Computed values

MgO(100) (clean surface), O atom (in CHO2; bonded to C, and to Mg of the surface; accepting an H bond from O; one of 2 alike) of reacted HCOOH (split into CHO2 (on Mg) and H (on O)), coverage 0.71 per nm² by PBEsol ΔSCF on r2SCAN+rVV10 geometries (remark: other products may be lower) => BE(O 1s) relative to E_vac of the surface prior to adsorption (single-line experimental calibration) 536.43 eV, ΔBE(O 1s) vs. the substrate peak 2.39 eV
low-density amorphous InGaZnO4 (5.24 g/cm³), O atom (bonded to 1 In and 2 Zn; 3.67 Å from the defect) at interstitial H (charge +1; as a hydroxyl; nearest metals Zn at 2.4 Å, Zn at 2.5 Å, In at 2.7 Å, Ga at 3.5 Å and In at 3.6 Å) by DFT (r2SCAN) (remark: such values missed their lab check; a learned potential made the glass) => ¹⁷O C_Q 4.39 MHz, quadrupolar asymmetry parameter ηQ 0.08
the gas-phase ion-pair formation e⁻ + GePhCl3 → GePhCl2⁺ + Cl⁻ + e⁻ by ωB97M-V//ωB97X-D3(BJ) (remark: not checked against measurements) => thermochemical threshold at 0 K 7.60 eV
V_O near the a-Al2O3/a-InGa3Zn2O8 interface, 1.2 Å into the amorphous Al2O3 from interface 1, at a site bonded to 2 Al + 1 Ga by hybrid DFT (HSE06) (remark: one site in one model) => net spin polarization N↑ − N↓ in charge state +1 1 μ_B, d_min(Al-Ga) across the vacancy, q = +1 2.87 Å, largest local magnetic moment by Hirshfeld analysis, on Ga, charge state +1 0.49 μ_B
Re atom dissolved interstitially in amorphous Ta36Si14N50, relaxed from the largest voids, mean over sites by DFT (r2SCAN) (remark: a learned potential made the glass) => Bader effective charge of Re at its stable site, positive for electron loss 0.04 e, volume assigned to rhenium at rest by Bader partitioning of the charge density 17.1 Å3, on-site magnetic moment of rhenium in its relaxed configuration 0.0 μ_B, d_min(Re–X) at rest, X = any neighbouring atom 2.06 Å
tetragonal PbTiO3(001) film (space group P4mm) between two short-circuited SrO-terminated SrRuO3(001) electrodes, 17 cation planes thick, ending in TiO2, cubic perovskite SrRuO3 strained to fit the film, abrupt single-domain model, with Hf in place of all the outermost cations at its top interface, polarized away from the top interface by PBEsol on r2SCAN+rVV10 geometries (remark: not checked against measurements; sensitive to spin; carriers spilled into the film in r2SCAN+rVV10, so barriers and fields reflect a pinned band edge, not the interface) => electric field in the film perpendicular to the interfaces (positive in the polarisation direction) -3.4 MV/cm
amorphous HfO2 with 6.7×10¹⁴ OH/cm², methoxo(methyl)bis(methylcyclopentadienyl)hafnium adsorbed, 1.19 nm² cell by ωB97M-V//r2SCAN+rVV10 (remark: not checked against measurements; one patch of a glass that a learned potential made) => adsorption energy for molecular (undissociated) adsorption, negative if favorable -1.66 eV
rock-salt LuS (Fm-3m) by DFT-PBEsol (remark: not checked against measurements) => square of the Drude plasma energy, (ħω_p)² 55.2 eV²
interstitial hydrogen just below the Ni/Si-terminated (111) surface of NiSi, axes b < a < c, 1.3 H atoms/nm², most stable site 2.15 to 4.3 Å deep by BEEF-vdW on rescaled rev-vdW-DF2 geometries (remark: the same calculation in rev-vdW-DF2 missed its lab check on pure metals) => ΔE_abs for ½ H2(g) → H(abs) (exothermic negative) 1.03 eV, E_rel with respect to H_ads 1.61 eV
ZrSi (Cmcm), 0.2 at.% excess Zr by PBEsol + transition-state theory with r2SCAN vibrations (remark: the same calculation in r2SCAN missed its lab check on diffusion in compounds; a lower path may exist) => diffusion activation energy Q of Si in the c direction at 300 °C (net atomic transport, not tracer) 1.21 eV, base-10 logarithm of the net-transport diffusion coefficient of silicon along [001], as distinct from its tracer value, in cm²/s at 100 °C -19.8, base-10 logarithm of the net-transport diffusion coefficient of silicon along [001], as distinct from its tracer value, in cm²/s at 300 °C -14.1, base-10 logarithm of the net-transport diffusion coefficient of silicon along [001], as distinct from its tracer value, in cm²/s at 400 °C -12.5
clean Cu(111), reaction Hf(NMe2)4 → Hf(NMe2)3* + NMe2* (Hf(NMe2)4 = tetrakis(dimethylamido)hafnium) at a full inhibitor layer of thiophene (bound by thiophene → C4H3S* + ½ H2; 4.7 per nm²), less one molecule per cell,, 1.48 nm² cell by rev-vdW-DF2//r2SCAN+rVV10 (remark: not checked against measurements; a surface atom is drawn up, over an unknown barrier; the inhibitors move aside, over an unknown barrier) => energy of the adsorbed products relative to the separated reactants 1.18 eV
CH3C(C)(CH3)NH2* → CH3C(C)CH3* + NH2* on Mo(110) by harmonic transition-state theory on optB88-vdW//rev-vdW-DF2 (remark: the same calculation in rev-vdW-DF2 missed its lab check on barriers) => decadic logarithm of the forward rate coefficient in s⁻¹ at 200 °C 7.5, decadic logarithm of the forward rate coefficient in s⁻¹ at 300 °C 8.5, decadic logarithm of the forward rate coefficient in s⁻¹ at 400 °C 9.3, lg(k_rev/s⁻¹) at 300 °C, site-normalised, unit coverages 0.8